DFT results

r2SCAN+rVV10, against HSE06's band edges predicts that a Pd(Ag) center in tetragonal AgCdBeAlS4 (I-4) has a donor ionisation energy (E_C − E_D) of 2.44 eV, an E_A − E_V of 2.14 eV, a distance of the deepest charge transition level from the closer band edge of 1.01 eV, a peak position of the acceptor luminescence band of 1.73 eV and a defect capture barrier E_b (classical) of 1.80 eV.